Calculated properties

With r2SCAN+rVV10, we obtain for AuTe2Se (space group C2/m) a C_abs/V of a small sphere in water (400–700 nm) of 9.9 μm²/μm³ and a C_abs/V of a small sphere in water (700–1350 nm) of 1.9 μm²/μm³.